{"formula": "Ru(0001), with a quarter layer of O in hcp hollows (2×2)", "case": "surface Ru atom (bonded to 9 Ru, and to N of the adsorbate; 1.1 Å below the adsorbate-free surface's top heavy atom) beside reacted SiH3(NEt2) (split into C4H11NSi (on O and Ru) and 2 × H (on Ru)), coverage 0.99 per nm²", "xc": "RPBE ΔSCF on r2SCAN+rVV10 geometries", "remark": "its lab check passed, but had no case like this; other products may be lower", "core-level Ru 3d5/2 binding energy (from the Fermi level, calibrated to one measured line) [eV]": 279.94, "core-level Ru 3d5/2 binding-energy shift (relative to the substrate's own line) [eV]": -0.05}